Formula  Space group  Case  Method  Remark  Highest spin moment of any atom [μB]  measured
K2Ni4O7  P-31m  -  PBE+U  -  1.980  -
MgGd2Co6Ni3  R3m  -  PBE+U  -  7.060  -
Pd3FeSn2  Pnma  -  DFT-PBE  -  2.780  -
Ba5Co2SbO10  P1  -  PBE+U  -  2.540  -
ordered Ni2Si0.5Ge0.5O4  F-43m  (001) in-plane biaxial strain of -1.5%  DFT (LDA)  -  1.530  -
Mn3SnP4O16  Pm  -  PBE+U  -  4.600  -
Na3AgCr2O6  P6322  -  DFT-r2SCAN  -  2.840  -
Fe2NiO3  C2/m  -  PBE+U  -  3.700  -
Ba3Mn2O5F2  I4/mmm  -  PBE+U  -  3.980  -
Ca3NiRhO6  R-3c  -  PBE+U  -  1.750  -
EuPd2Si  Pnma  -  PBE+U  -  6.710  -
LiVH4  I41md  -  DFT-r2SCAN  not the ground state  1.827  -
MnTe  I-4m2  -  RPBE  -  3.991  MnTe (NiAs type, P63/mmc): ordered moment 5 μB (for Mn)
CrHfCN  Cm  -  DFT-PBEsol  -  2.025  -
CrSe2  -  2D sheet  DFT-HSE06  -  3.069  -
Fe2GaO4  Imma  -  PBE+U  -  4.210  -